- Ba1 Bi1 Cl6 Li1 (space group P312): DFT-PBEsol B0 24 GPa
- Ni2 Pd1 Zn3, (110)-oriented film, ca. 8 Å thick, outermost nickel exchanged for platinum: DFT-r2SCAN WF 4.68 eV
- Fe1 Ir7 (space group I4/mmm), Mn incorporated on the Fe sublattice, substituted fraction x = 1/4: DFT-HSE06 density of states N(E) averaged over approximately EF ± 0.4 eV 0.583 states/eV per atom, spin polarisation in the vicinity of the Fermi level -2.75 %, maximum site-projected spin moment 4.099 Bohr magnetons
- ordered ScAs0.25Sb0.75 (space group Cmmm), Se incorporated on the As sublattice, substituted fraction x = 1/4: DFT-HSE06 density of states N(E) averaged over approximately EF ± 0.4 eV 0.146 states/eV per atom
- Hg1 Sb4 Sn2 Zn1 (space group I-4), Fe incorporated on the Sn sublattice (site 2 of 2), substituted fraction x = 1/8: DFT-r2SCAN unit cell dimension a 6.398 Å, cell length c 12.72 Å, mean dopant–neighbour distance over the 4 closest atoms 2.615 Å, relative change in volume per atom -2.046 %
- VSe5, Nb substituting for V in a sheet, 1 in 6: r2SCAN+D3(BJ) (remark: doubtful) WF 4.62 eV
- ordered Sc0.5Al0.5N (100) surface (space group P4/nmm), 12.3 Å slab: DFT-r2SCAN electron affinity (EA) 2.92 eV
- Ba2 Ge1 O2 Te2 (010) surface (space group P2_1/m), 12.8 Å slab: DFT-HSE06 ionization potential 5.49 eV
- Co1 Cr1 Ti2 (space group Fm-3m): DFT-PBEsol formation energy -0.22 eV atom⁻¹
- Ge1 S5 Sc6 (space group C2/m), B incorporated on the S sublattice (site 3 of 3), substituted fraction x = 1/20: DFT-r2SCAN density of states N(E) averaged over approximately EF ± 0.4 eV 0.392 states/eV per atom
- O8 Sn1 Ti3 (space group P2), P incorporated on the O sublattice (site 2 of 4), substituted fraction x = 1/16: DFT-r2SCAN substitutional energy 7.05 eV
- Ag7 Pt3 (110) surface (space group Pmm2), 6.9 Å slab: vdW-DF-cx density of states N(E) averaged over approximately EF ± 0.2 eV 0.620 states/eV per atom